Computed values

monoclinic Zn2Hg2S3Se (#8), (010) face, thickness t = 4.0 Å | r2SCAN+SOC (remark: doubtful: it includes the strain energy of another functional's geometry) | surface energy γ: 0.25 J/m^2
AlCu2Mn Heusler alloy, (110) face, thickness t = 8.3 Å | optB86b-vdW (remark: doubtful: it includes the strain energy of another functional's geometry) | surface energy γ: 1.83 J/m^2
FeZn (P4/mmm), (110) surface, 5.4 Å film | r2SCAN+rVV10 (remark: doubtful: it includes the strain energy of another functional's geometry) | surface energy γ: 2.12 J/m^2
tetragonal Np-Rh-In compound Np2Rh2In (#127), (100) face, thickness t = 11.2 Å | GGA-PBEsol | surface energy γ: 1.65 J/m^2
monoclinic Pd-Au-Sn compound Pd4AuSn (#12), (110) face, thickness t = 14.2 Å | HISS (remark: doubtful: it includes the strain energy of another functional's geometry) | surface energy γ: 1.42 J/m^2
tetragonal yttrium gold telluride Y5AuTe4 (#87), (001) face, thickness t = 6.1 Å | HSE (remark: doubtful: it includes the strain energy of another functional's geometry) | surface energy γ: 0.51 J/m^2
orthorhombic tin zirconium sulfide SnZrS3 (#62), (010) face, thickness t = 7.4 Å | r²SCAN | surface energy γ: 0.52 J/m^2
tetragonal ytterbium gold silicide YbAu2Si2 (#139), (100) face, thickness t = 6.4 Å | GGA-PBEsol | surface energy γ: 1.21 J/m^2
LiBa2CuP2 (P-6m2), (11-20) surface, 4.3 Å film | HISS (remark: doubtful: it includes the strain energy of another functional's geometry) | surface energy γ: 0.57 J/m^2
hexagonal scandium zinc silicide Sc3Zn4Si2 (#189), (10-10) face, thickness t = 11.1 Å | SOGGA (remark: doubtful: it includes the strain energy of another functional's geometry) | surface energy γ: 1.84 J/m^2
orthorhombic lanthanum aluminum silicide La2AlSi (#38), (010) face, thickness t = 4.5 Å | PET-OMAD-S (machine-learned potential) | surface energy γ: 0.87 J/m^2
hexagonal Mn6Ge2P (#189), (10-10) face, thickness t = 16.4 Å | r2SCAN+rVV10 (remark: doubtful: it includes the strain energy of another functional's geometry) | surface energy γ: 1.95 J/m^2
trigonal Rh-Co-Ni compound RhCo3Ni2 (#156), (11-20) face, thickness t = 3.8 Å | GGA-PBEsol | surface energy γ: 2.75 J/m^2
orthorhombic Sr3SeTe2 (#71), (100) face, thickness t = 9.1 Å | AM05 (remark: doubtful: it includes the strain energy of another functional's geometry) | surface energy γ: 0.64 J/m^2
hexagonal Pd2AsTe (#187), (11-20) face, thickness t = 7.9 Å | WC (remark: doubtful: it includes the strain energy of another functional's geometry) | surface energy γ: 0.74 J/m^2
orthorhombic V3SiC (#63), (110) face, thickness t = 8.6 Å | r2SCAN+rVV10 | surface energy γ: 3.35 J/m^2
monoclinic barium uranium telluride BaUTe4 (#12), (100) face, thickness t = 6.1 Å | r²SCAN (remark: doubtful: it includes the strain energy of another functional's geometry) | surface energy γ: 0.34 J/m^2
Fe8N (I4/mmm), (101) surface, 16.5 Å film | GGA-PBEsol | surface energy γ: 2.78 J/m^2
tetragonal Fe-Pt-Zn compound FePt4Zn (#123), (101) face, thickness t = 10.6 Å | r²SCAN (remark: doubtful: it includes the strain energy of another functional's geometry) | surface energy γ: 1.89 J/m^2
trigonal Al3GaAs3Sb (#156), (11-20) face, thickness t = 4.1 Å | MACE-MPA-0 (machine-learned potential) | surface energy γ: 0.50 J/m^2
trigonal Ni-Au-Sn-Bi compound NiAuSnBi (#156), (11-20) face, thickness t = 8.4 Å | r²SCAN | surface energy γ: 0.78 J/m^2
tetragonal Hf-Ru-Pd compound Hf3RuPd2 (#123), (110) face, thickness t = 6.8 Å | r2SCAN+SOC (remark: doubtful: it includes the strain energy of another functional's geometry) | surface energy γ: 1.75 J/m^2
orthorhombic Mn-Pt compound MnPt5 (#65), (010) face, thickness t = 11.7 Å | GGA-PBEsol | surface energy γ: 2.06 J/m^2
trigonal cesium technetium fluoride Cs2TcF6 (#164), (11-20) face, thickness t = 9.3 Å | PET-OMAD-S (machine-learned potential) | surface energy γ: 0.28 J/m^2
Ti3Pt2NiGe3 (P3m1), (11-20) surface, 4.1 Å film | HSE (remark: doubtful: it includes the strain energy of another functional's geometry) | surface energy γ: 2.01 J/m^2
tetragonal Sr-Ag compound SrAg4 (#139), (100) face, thickness t = 8.6 Å | HSE (remark: doubtful: it includes the strain energy of another functional's geometry) | surface energy γ: 0.63 J/m^2
tetragonal RhLaGeO (#129), (100) face, thickness t = 4.1 Å | MACE-MPA-0 (machine-learned potential) | surface energy γ: 1.09 J/m^2
orthorhombic ordered Mg0.5Hg0.5S (#33), (010) face, thickness t = 4.1 Å | GGA-PBEsol | surface energy γ: 0.34 J/m^2
orthorhombic Y-Rh-Ga compound YRhGa (#62), (010) face, thickness t = 6.4 Å | SG4 (remark: doubtful: it includes the strain energy of another functional's geometry) | surface energy γ: 1.54 J/m^2
trigonal ZrHf2SiC4 (#156), (11-20) face, thickness t = 7.0 Å | r²SCAN | surface energy γ: 1.79 J/m^2
orthorhombic Ca-Ag-Ga compound CaAg2Ga (#62), (100) face, thickness t = 7.7 Å | MACE-MPA-0 (machine-learned potential) | surface energy γ: 0.75 J/m^2
tetragonal Au-Ag compound AuAg4 (#139), (110) face, thickness t = 8.1 Å | r2SCAN+SOC (remark: doubtful: it includes the strain energy of another functional's geometry) | surface energy γ: 1.06 J/m^2